{"compound": "potassium metatantalate(1 0 0)", "space_group": "Pm-3m", "system": "cubic perovskite structure, 16.0 Å slab, relaxed in the 1×1 cell, cut between atomic planes 2.00 Å apart, with K and O outermost on one side and Ta and O on the other, on the side cut with Ta and O outermost, for the K atom 2.20 Å below the outermost atom", "method": "r²SCAN", "remark": "may depend on the slab's thickness", "outward displacement from the bulk site [Å]": 0.01, "lateral displacement from the bulk site [Å]": 0.00, "Bader charge [e]": 0.84, "shortest K-O distance [Å]": 2.783}
{"compound": "ScN", "space_group": "Fm-3m", "system": "(110) surface, 15.9 Å slab, relaxed in the 1×1 cell, cut between atomic planes 1.59 Å apart, with Sc and N outermost on both sides, for the Sc atom 1.38 Å below the outermost atom", "method": "r²SCAN", "outward displacement from the bulk site [Å]": 0.11, "lateral displacement from the bulk site [Å]": 0.00, "Bader charge [e]": 1.85, "shortest Sc-N distance [Å]": 2.108}
{"compound": "CuBe(1 1 1)", "space_group": "Pm-3m", "system": "15.4 Å slab, relaxed in the 1×1 cell, cut between atomic planes 0.77 Å apart, with Cu outermost on one side and Be on the other, on the side cut with Cu outermost, for the Cu atom 1.26 Å below the outermost atom", "method": "r²SCAN", "outward displacement from the bulk site [Å]": 0.09, "lateral displacement from the bulk site [Å]": 0.00, "Bader charge [e]": -1.14, "shortest Cu-Be distance [Å]": 2.263}
{"compound": "Rh", "space_group": "Fm-3m", "system": "kink in the step along [1-10] on the (110) surface, unreconstructed, from the vicinal (15 17 -3) surface with kinks 8.0 Å apart and terraces 10.1 Å wide, mean over the Rh atoms with 11 neighbours within 3.20 Å", "method": "PBEsol", "outward displacement from the bulk site (normal to the vicinal surface) [Å]": 0.02, "mean change in its bond lengths from the bulk [%]": -0.5, "centre of its occupied d states (relative to the Fermi level) [eV]": -2.99}